Compound  Space group  Method  Result
monoclinic Ca<sub>2</sub>InTaO<sub>6</sub> (calcium indium tantalum oxide)  C2/m, monoclinic  r²SCAN  m<sub>e</sub>* (DOS) 0.64 mₑ; N<sub>C</sub> (300 K) 1.3e+19 per cm³; spacing of the two lowest CBs 0.76 eV; effective mass (holes) 2.7 mₑ; density of states effective mass of holes 6.0 mₑ; VB effective density of states at 300 K 3.7e+20 per cm³
monoclinic Ba<sub>2</sub>SrCaTe<sub>4</sub> (barium strontium calcium telluride)  P2/m, monoclinic  r2SCAN+rVV10  m<sub>e</sub>* (DOS) 0.68 mₑ; N<sub>C</sub> (300 K) 1.4e+19 per cm³; spacing of the two lowest CBs 0.03 eV; effective mass (holes) 0.66 mₑ; density of states effective mass of holes 0.76 mₑ; VB effective density of states at 300 K 1.7e+19 per cm³
monoclinic Hf<sub>2</sub>RhIrAs<sub>2</sub> (hafnium rhodium iridium arsenide)  Pm, monoclinic  r²SCAN  m<sub>e</sub>* (DOS) 0.084 mₑ; N<sub>C</sub> (300 K) 6.1e+17 per cm³; spacing of the two lowest CBs 0.99 eV; effective mass (holes) 0.40 mₑ; density of states effective mass of holes 1.3 mₑ; VB effective density of states at 300 K 3.9e+19 per cm³
monoclinic Na<sub>3</sub>RhF<sub>7</sub> (sodium rhodium fluoride)  Cm, monoclinic  r²SCAN  m<sub>e</sub>* (DOS) 17 mₑ; N<sub>C</sub> (300 K) 1.7e+21 per cm³; energy distance to the next-lowest conduction band with the same spin orientation 2.37 eV; energy separation to the opposite-spin conduction band minimum 2.01 eV; effective mass (holes) 18 mₑ; density of states effective mass of holes 8.5 mₑ
monoclinic K<sub>2</sub>CrO<sub>3</sub> (potassium chromium oxide)  C2/c, monoclinic  r2SCAN+U  m<sub>e</sub>* (DOS) 6.6 mₑ; N<sub>C</sub> (300 K) 4.3e+20 per cm³; energy distance to the next-lowest conduction band with the same spin orientation 0.04 eV; energy separation to the opposite-spin conduction band minimum 0.79 eV; effective mass (holes) 21 mₑ; density of states effective mass of holes 13 mₑ
triclinic BaBeNpN<sub>3</sub> (barium beryllium neptunium nitride)  P-1, triclinic  r²SCAN  m<sub>e</sub>* (DOS) 0.76 mₑ; N<sub>C</sub> (300 K) 1.7e+19 per cm³; energy distance to the next-lowest conduction band with the same spin orientation 0.34 eV; energy separation to the opposite-spin conduction band minimum 0.46 eV; effective mass (holes) 8.5 mₑ; density of states effective mass of holes 6.9 mₑ
Rb3AcBi2Se6  C2/m  r2SCAN+rVV10  m<sub>e</sub>* (DOS) 0.90 mₑ; N<sub>C</sub> (300 K) 2.2e+19 per cm³; spacing of the two lowest CBs 0.69 eV; effective mass (holes) 2.0 mₑ; density of states effective mass of holes 7.6 mₑ; VB effective density of states at 300 K 5.2e+20 per cm³
orthorhombic NOF  P2<sub>1</sub>2<sub>1</sub>2<sub>1</sub>, orthorhombic  r2SCAN+rVV10  m<sub>e</sub>* (DOS) 7.5 mₑ; N<sub>C</sub> (300 K) 5.1e+20 per cm³; spacing of the two lowest CBs 0.00 eV; effective mass (holes) 8.6 mₑ; density of states effective mass of holes 16 mₑ; VB effective density of states at 300 K 1.6e+21 per cm³
CuAl(SO4)2Cl·14H2O  P-1  r2SCAN+rVV10  m<sub>e</sub>* (DOS) 4.4 mₑ; N<sub>C</sub> (300 K) 2.3e+20 per cm³; energy distance to the next-lowest conduction band with the same spin orientation 2.87 eV; energy separation to the opposite-spin conduction band minimum 2.86 eV; density of states effective mass of holes 11 mₑ; VB effective density of states at 300 K 9.5e+20 per cm³
orthorhombic ZrTiO<sub>4</sub> (zirconium titanium oxide)  Cmmm, orthorhombic  r²SCAN  m<sub>e</sub>* (DOS) 1.9 mₑ; N<sub>C</sub> (300 K) 6.8e+19 per cm³; spacing of the two lowest CBs 0.33 eV; effective mass (holes) 1.9 mₑ; density of states effective mass of holes 2.0 mₑ; VB effective density of states at 300 K 6.9e+19 per cm³
trigonal KTlPuBr<sub>6</sub> (potassium thallium plutonium bromide)  P-31c, trigonal  r2SCAN+rVV10  m<sub>e</sub>* (DOS) 9.8 mₑ; N<sub>C</sub> (300 K) 7.8e+20 per cm³; energy distance to the next-lowest conduction band with the same spin orientation 0.00 eV; energy separation to the opposite-spin conduction band minimum 1.17 eV; effective mass (holes) 1.3 mₑ; density of states effective mass of holes 0.95 mₑ
SrNpO2(SeO3)2  P-1  r²SCAN  m<sub>e</sub>* (DOS) 17 mₑ; N<sub>C</sub> (300 K) 1.8e+21 per cm³; energy distance to the next-lowest conduction band with the same spin orientation 0.05 eV; density of states effective mass of holes 31 mₑ; VB effective density of states at 300 K 4.3e+21 per cm³; separation of the two highest valence bands in the VBM spin channel 0.44 eV